{"formula": "beryllium gallium tin arsenide (BeGa₂SnAs₄)", "sg": "#121", "xc": "Kwant, on bands from HSE06 with spin-orbit coupling", "tunnel diode peak current density JP [log₁₀ of A/cm²]": 1.2, "zero-bias tunnelling resistance-area product R0A [log₁₀ of Ω cm²]": -3.1, "reverse tunneling current at VR = 0.3 V [log₁₀ of A/cm²]": 3.8}
{"formula": "ordered ZnSb₁.₅As₀.₅", "sg": "#14", "xc": "r2SCAN", "calculated direct gap Eg^dir [eV]": 0.55}
{"formula": "fluorite-type NiSi₂", "xc": "G₀W₀@r²SCAN", "G0W0 electron lifetime at 2 eV [fs]": 10.6, "G0W0 electron inelastic scattering length at 2 eV [nm]": 8.1, "G0W0 electron inelastic scattering length at 5 eV [nm]": 4.0, "G0W0 hole lifetime at 2 eV [fs]": 13.1, "inelastic mean free path (IMFP) of 2 eV holes from G₀W₀ [nm]": 9.0}
{"formula": "Ba8Bi3C6H6Te3I4F15", "sg": "P3", "xc": "HSE06 with spin-orbit coupling", "CBM spin splitting (HSE06) [meV]": 276, "linear-in-k spin-splitting parameter of the conduction band edge from HSE06 [eV Å]": 2.87, "Rashba contribution to the spin texture at the conduction band edge (HSE06) [%]": 100, "uniaxial spin fraction at the CB edge (HSE06) [%]": 50, "HSE06 overall share of conduction-band-edge spins along a single axis [%]": 50, "HSE06 VBM valley splitting [meV]": 0.000}
{"formula": "KTeOF₃", "sg": "#4", "xc": "DD-RSH-CAM with spin-orbit coupling", "calculated VBM–CBM gap [eV]": 8.86}
{"formula": "LuBO₃", "sg": "#74", "xc": "PBE0", "E_form [eV per atom]": -2.83}
{"formula": "Ag3Sn4SiP6", "sg": "I-42m", "case": "temperature: 900, bands: hse06, carriers: electrons, doping: 19", "xc": "perturbation theory (r²SCAN)", "ε∞ (AMSET input)": 16.5}
{"formula": "aluminum hafnium niobium oxide (AlHfNbO₆)", "sg": "#14", "xc": "r2SCAN", "E_form [eV per atom]": -3.27}
{"formula": "barium zinc arsenide (BaZn₂As₂)", "sg": "#62", "xc": "HSE06+D3", "E_form [eV per atom]": -0.85}
{"formula": "ordered Ba₀.₈Sr₀.₂O", "sg": "#87", "xc": "r2SCAN", "theoretical density [g/cc]": 5.82, "decomposition energy ΔEd (compound minus competing phases) [meV/atom]": 15, "cohesive energy Ec [eV per atom]": 5.20}
{"formula": "Ga₂Al₅P₅S₃", "sg": "#26", "xc": "r²SCANh", "ε(0)": 8.7}
{"formula": "CaFeSbO₅", "sg": "#15", "xc": "r²SCAN+U", "remark": "without LO-TO splitting", "ω_max(Γ) [cm⁻¹]": 817}